With r2SCAN, we obtain for orthorhombic Zn3Ti2O7 (Cmc2_1) a rms displacement along one axis at 0 K (Zn) of 0.044 Å, a rms displacement along one axis at 0 K (Ti) of 0.041 Å and a rms displacement along one axis at 0 K (O) of 0.055 Å.
Calculations on orthorhombic Cu2SiS3 (Cmc2_1) with r2SCAN yield a rms displacement along one axis at 0 K (Cu) of 0.052 Å, a rms displacement along one axis at 0 K (Si) of 0.048 Å and a rms displacement along one axis at 0 K (S) of 0.049 Å.
With r2SCAN, we obtain for hexagonal BiTa7O19 (P-6c2) a rms displacement along one axis at 0 K (Bi) of 0.037 Å, a rms displacement along one axis at 0 K (Ta) of 0.028 Å and a rms displacement along one axis at 0 K (O) of 0.056 Å.
Calculations on monoclinic Cr2VSe4 (C2/m) with r2SCAN yield a rms displacement along one axis at 0 K (Cr) of 0.043 Å, a rms displacement along one axis at 0 K (V) of 0.045 Å and a rms displacement along one axis at 0 K (Se) of 0.040 Å.
Calculations on AlVW2O8 (P2/c) with r2SCAN+U yield a rms displacement along one axis at 0 K (Al) of 0.043 Å, a rms displacement along one axis at 0 K (V) of 0.036 Å, a rms displacement along one axis at 0 K (W) of 0.026 Å and a rms displacement along one axis at 0 K (O) of 0.051 Å.
Calculations on tetragonal CaAgF4 (I4/mcm) with r2SCAN yield a rms displacement along one axis at 0 K (Ag) of 0.038 Å, a rms displacement along one axis at 0 K (Ca) of 0.047 Å and a rms displacement along one axis at 0 K (F) of 0.064 Å.
With r2SCAN, we obtain for SrGd2O4 (Fd-3m) a rms displacement along one axis at 0 K (Sr) of 0.040 Å, a rms displacement along one axis at 0 K (Gd) of 0.032 Å and a rms displacement along one axis at 0 K (O) of 0.057 Å.
Calculations on trigonal BaSn2Te3 (P-3m1) with r2SCAN+rVV10 yield a rms displacement along one axis at 0 K (Ba) of 0.041 Å, a rms displacement along one axis at 0 K (Sn) of 0.050 Å and a rms displacement along one axis at 0 K (Te) of 0.042 Å.
Calculations on monoclinic Ba2Ni2ClF7 (P2_1/m) with r2SCAN+U yield a rms displacement along one axis at 0 K (Ba) of 0.038 Å, a rms displacement along one axis at 0 K (Ni) of 0.041 Å, a rms displacement along one axis at 0 K (Cl) of 0.056 Å and a rms displacement along one axis at 0 K (F) of 0.065 Å.
With r2SCAN, we obtain for tetragonal LuBi2O4I (P4/mmm) a rms displacement along one axis at 0 K (Lu) of 0.032 Å, a rms displacement along one axis at 0 K (Bi) of 0.030 Å, a rms displacement along one axis at 0 K (O) of 0.056 Å and a rms displacement along one axis at 0 K (I) of 0.044 Å.
Calculations on tetragonal NdBi2O4Cl (P4/mmm) with r2SCAN yield a rms displacement along one axis at 0 K (Nd) of 0.032 Å, a rms displacement along one axis at 0 K (Bi) of 0.030 Å, a rms displacement along one axis at 0 K (O) of 0.056 Å and a rms displacement along one axis at 0 K (Cl) of 0.068 Å.
Calculations on triclinic LaCuW2O8 (P-1) with r2SCAN yield a rms displacement along one axis at 0 K (La) of 0.034 Å, a rms displacement along one axis at 0 K (Cu) of 0.052 Å, a rms displacement along one axis at 0 K (W) of 0.029 Å and a rms displacement along one axis at 0 K (O) of 0.059 Å.